Computed values

| crystal | space group | system | functional | result |
|---|---|---|---|---|
| Zn2InGa3O8 | R-3m, #166 | - | DFT (r2SCAN) | lowest zone-centre optic mode frequency (negative when imaginary) 105.7 1/cm; lattice thermal conductivity at 300 K, averaged over x, y and z 16.40 W/m·K; lattice contribution to the thermal conductivity normal to the c axis at 300 K 15.31 W/m·K; c-axis κ_lat at 300 K 18.58 W/m·K; isotopically pure lattice thermal conductivity κ_pure at 300 K, averaged over x, y and z 16.59 W/m·K |
| pyrite PdSe2 | - | under 16 GPa | DFT (r2SCAN) | lowest zone-centre optic mode frequency (negative when imaginary) 58.35 1/cm |